DFT results

Calculations on rhombohedral AlGeSe (space group R-3m) with G0W0 with spin-orbit coupling yield a computed bandgap of 1.61 eV. Calculations on tetragonal sodium magnesium antimonide (NaMgSb) (space group P4/nmm) with GW (G0W0 from r²SCAN) yield a computed bandgap of 2.05 eV. Calculations on LiMgAs (space group F-43m) (start: r²SCAN) with GW (G0W0 from r²SCAN) yield a computed bandgap of 2.54 eV. Calculations on trigonal calcium magnesium arsenide (CaMg2As2) (space group P-3m1) with GW (G0W0 from r²SCAN) yield a computed bandgap of 2.49 eV.